Computed values

[PET-OMat-S (machine-learned potential)] monoclinic RhPt2Pd2Au3 intermetallic (P2/m): G_Hill = 44.55 GPa, VRH-averaged elastic modulus E = 123.2 GPa, isotropic Poisson ratio (VRH) = 0.383, polycrystalline longitudinal sound velocity = 3.754 km/s, v_t (polycrystal) = 1.634 km/s, Debye characteristic temperature from elastic data = 217.4 K
[PET-OMat-S (machine-learned potential)] orthorhombic zirconium tantalum titanium silicide ZrTa2TiSi4 (Pmmm): G_Hill = 48.82 GPa, VRH-averaged elastic modulus E = 132.3 GPa, isotropic Poisson ratio (VRH) = 0.354, polycrystalline longitudinal sound velocity = 5.243 km/s, v_t (polycrystal) = 2.489 km/s, Debye characteristic temperature from elastic data = 329.8 K
[MACE-MPA-0 (machine-learned potential)] monoclinic zinc tin oxide ZnSnO3 (C2/m): G_Hill = 46.15 GPa, VRH-averaged elastic modulus E = 122.8 GPa
[PET-OMat-S (machine-learned potential)] rhombohedral sodium mercury antimonide Na4HgSb2 (R-3m): G_Hill = 7.78 GPa, VRH-averaged elastic modulus E = 20.16 GPa, C11 = 32.47 GPa, C12 = 7.97 GPa, C13 = 4.80 GPa, C33 = 48.81 GPa
[PET-OMat-S (machine-learned potential)] tetragonal ScNaN2I2 (P4/mbm): G_Hill = 11.59 GPa, VRH-averaged elastic modulus E = 30.49 GPa
[EAM (force field)] trigonal ZrTa intermetallic (P-3m1) (remark: doubtful: it relaxed to a cell whose proportions differ from the given one's by over 8%): G_Hill = 18.82 GPa, VRH-averaged elastic modulus E = 53.43 GPa, C11 = 131.9 GPa, C12 = 116.8 GPa, C13 = 77.54 GPa, C33 = 191.0 GPa
[PET-OMat-S (machine-learned potential)] orthorhombic Ti6BC3 (Amm2): G_Hill = 135.3 GPa, VRH-averaged elastic modulus E = 327.8 GPa, isotropic Poisson ratio (VRH) = 0.211, polycrystalline longitudinal sound velocity = 8.525 km/s, v_t (polycrystal) = 5.160 km/s, Debye characteristic temperature from elastic data = 765.5 K
[PET-OMAD-S (machine-learned potential)] rhombohedral Ga2In2PSb3 (R3m): G_Hill = 20.97 GPa, VRH-averaged elastic modulus E = 54.80 GPa, C11 = 74.04 GPa, C12 = 30.74 GPa, C13 = 30.22 GPa, C33 = 97.10 GPa